Simulation summary

V2CuGa (Pmmm) by DFT (r2SCAN) -> mean Bader effective charge Q_B of V 0.66 e, mean Bader effective charge Q_B of Cu -0.72 e, mean Bader effective charge Q_B of Ga -0.60 e
C15H8O4 (P-1) by r2SCAN+rVV10 -> mean Bader effective charge Q_B of C 0.22 e, mean Bader effective charge Q_B of H 0.17 e, mean Bader effective charge Q_B of O -1.18 e
Li3Cr2PaSe6 (#12) by DFT (r2SCAN) -> mean Bader effective charge Q_B of Li 0.90 e, mean Bader effective charge Q_B of Cr 1.17 e, mean Bader effective charge Q_B of Pa 2.12 e, mean Bader effective charge Q_B of Se -1.19 e
Fe14GaGe (#65) by DFT (r2SCAN) -> mean Bader effective charge Q_B of Fe 0.04 e, mean Bader effective charge Q_B of Ga -0.08 e, mean Bader effective charge Q_B of Ge -0.43 e